Simulation summary

crystal, symmetry, functional, bulk modulus [GPa]
orthorhombic Zr2Nb2AlGa, Cmcm, HSE06, 135